Computed values

N1 V2 (space group P-31m), one C atom captured by the V monovacancy, C coordinated to 6 V, host N in off-lattice positions; r2SCAN meta-GGA (remark: not checked against measurements; the lowest interstitial has a host atom off its site, which may take a high barrier to reach; in the undisturbed crystal it would dissolve less, bind to vacancies more strongly and perhaps move faster; a site further from the vacancy may bind it more); ZPE-uncorrected E_bind(C_i–vacancy) with attraction taken as positive: -0.02 eV; E_bind(C_i–vacancy) incl. ZPE (attraction positive): -0.02 eV
InCl3 + GeH2 → In(GeH2Cl)Cl2 (insertion, gas phase); ωB97X-D3(BJ); reaction entropy ΔSr (298 K, 1 bar): -141.3 J/(mol K); zero-point energy correction to the reaction enthalpy: 14.6 kJ/mol
rearranged form of bare monoclinic ZrO2(001), recoil ejection of O from the surface, kick along the outward normal to the O atom, which has 2 O-Zr bonds to the surface and is outermost, 1.07 nm² cell at 0 K, one trajectory after a recoil of 10.22 eV; r2SCAN molecular dynamics; ΔE_pot at 67.15 fs: 9.25 eV; ΔE_pot at 84.96 fs: 9.36 eV
Ir1 O2 (space group P4_2/mnm), Sc_{Ir}; optB86b-vdW on r2SCAN geometries (remark: not checked against measurements); heat of solution of scandium (references: bulk Sc and bulk Ir): -6.67 eV
InAlP2 in the P-4m2 structure with 12.5% Si occupancy of the In sublattice (1.4×10²¹ cm⁻³), ordered alloy, periodically repeated neutral dopants, lattice constants fixed at the undoped r2SCAN values, no SOC; r2SCAN meta-GGA (remark: the same calculation in HSE06 missed its lab check); optical effective mass along the c axis (undoped host, rigid bands, same electron concentration): 0.370 m₀; in-plane (⊥ c) electron optical mass for the rigid-band host at equal carrier concentration: 0.497 m₀
corundum (Al2O3), Mg_{Al}-C_{O}, charge 0, spin 1/2, about C1 symmetry, nucleus: Al with 5 O at 1.79 to 2.06 Å and 1 C at 2.00 Å, 2.0 Å from the atom with the most spin; DD-PBE0 on HSE06 geometries; net spin within the atom's Voronoi cell: 0.026 electrons
gas-phase abstraction Sc(Me-amd)Cp2 + H → Sc(CH3NC(CH2)NCH3)Cp2 + H2, Me-amd: N,N'-dimethylacetamidinate; ωB97X-D3(BJ); reaction entropy ΔSr (298 K, 1 bar): 7.0 J/(mol K); zero-point energy correction to the reaction enthalpy: -9.1 kJ/mol
amorphous Ga-Zn oxide (Ga:Zn = 2:1), O atom (bonded to 2 Ga and 1 Zn; 2.98 Å from the defect) at an O vacancy holding one H (charge +1; as H on metal; the missing O was bonded to 3 Ga; nearest metals Ga at 1.6 Å, Ga at 2.7 Å, Ga at 3.2 Å, Ga at 3.4 Å and Zn at 3.4 Å); HSE06 on r2SCAN geometries (remark: such values missed their lab check; a learned potential made the glass); nuclear quadrupole coupling constant C_Q of ¹⁷O: 5.57 MHz
a free-standing (001) film of 6 cation layers cut from monoclinic (P21/c) ZrO2, 2×1 cell, bare, doped with 1 La for Zr and 1 F for O per 54 Å² cell, dopants in the outermost cation layer; r2SCAN on r2SCAN+rVV10 geometries (remark: the same calculation in r2SCAN+rVV10 missed its lab check); E_seg(La) relative to mid-slab sites (negative if the segregated site is preferred): -1.842 eV per La
W(110)/m-HfO2(010)/W(110) MIM stack, O atom (bonded to 1 Si at 1.86 Å and 3 W at 2.09 to 2.31 Å; bonded to the added Si; 1.4 Å outside the electrode's outer plane) at Si on Hf's site (2.8 Å into the monoclinic HfO2(010) from the electrode's outer plane) in a stack; LAK ΔSCF on r2SCAN geometries (remark: atoms' shifts narrowly missed their lab check; one small model of the interface; includes a wider rearrangement of the stack; atoms move off their sites); O 1s CLS vs. the same atom with the defect absent: 0.42 eV
ML ZrS2 atop polar ML CuGaP2Se6, √3×√3 on 1×1 cells, rotated by 30°, the polar layer strained to fit; r2SCAN+rVV10 (remark: not checked against measurements); CuGaP2Se6 layer strain (biaxial): 0.81 %; magnitude of ΔV across a lone CuGaP2Se6 layer on this lattice: 0.356 V; ZrS2 layer strain (biaxial): 0.00 %
gaseous PH2(NHtBu), name: (tert-butylamino)phosphine; binary-encounter-Bethe (BEB) theory on G0W0 levels//ωB97X-D3(BJ) (remark: not checked against measurements); total ionisation cross section σ_ion for 10 eV electrons: 0.189 Å²; total ionisation cross section σ_ion for 12 eV electrons: 0.871 Å²; total ionisation cross section σ_ion for 15 eV electrons: 2.74 Å²; total ionisation cross section σ_ion for 20 eV electrons: 7.00 Å²; total ionisation cross section σ_ion for 30 eV electrons: 13.1 Å²; total ionisation cross section σ_ion for 50 eV electrons: 17.8 Å²